- rhombohedral Mg$_3$AsN in R$\bar{3}$c, neutral vacancy on the N sublattice (VN): r²SCAN change of the net moment by a vacancy 0.00 μB
- orthorhombic BaPdTe$_2$ in Cmcm, elements: metals: r²SCAN energy of the cheapest swap of two unlike atoms 1.60 eV
- tetragonal LaTa$_2$Ru$_3$ in I4/mmm: r²SCAN volume 18.0 Å³ per atom
- monoclinic Li$_2$HoYTe$_4$ in P2/m: r2SCAN+rVV10 (remark: 4f moments left out) net magnetic moment 0.00 μB per atom
- trigonal Zn$_2$InAsTe$_2$ in P3m1: r2SCAN+rVV10 density 5.66 g/cm³, energy above competing phases 9 meV/atom, cohesive energy 2.81 eV/atom
- tetragonal LiY$_4$GaSi$_2$ in I4/mcm: r²SCAN density 4.28 g/cm³, energy above competing phases 21 meV/atom, cohesive energy 4.47 eV/atom, states at Fermi level 0.61 per eV per atom
- cubic Bi$_2$O$_3$ (bismuth sesquioxide) in Ia$\bar{3}$: r²SCAN density 9.02 g/cm³, cohesive energy 3.79 eV/atom [measured: Bi2O3 (monoclinic, P21/c): cohesive energy 3.573 eV per atom (0 K); Bi2O3 (α (bismite), P21/c): density 9.371 g/cm³ (X-ray)]
- monoclinic TiV$_2$O$_7$ in C2/c, interstitial He (He$_{\mathrm{i}}$): r²SCAN binding energy of one added He atom 0.00 eV, volume that one added He atom takes up 0.4 Å³, change of the cell's net moment with one He atom added 0.00 μB